Calculated properties

We ran r2SCAN ΔSCF on r2SCAN+rVV10 geometries on an F atom (bonded to Si, and to Hf of the surface) of intact adsorbed SiF4 on hydroxylated (001) surface of monoclinic HfO₂ with 7.6 bridging OH groups per nm² (coverage 0.95 × 10¹⁴ cm⁻²) (remark: not checked against measurements) and found that its F 1s BE shift (reference: F attached to Si in SiF₄ vapor) is -3.88 eV, its ΔBE_initial(F 1s) vs. F bonded to Si in SiF₄(g) is -1.56 eV and its screening contribution to the F 1s binding energy shift with respect to F bound to Si in gaseous SiF₄ is -2.32 eV.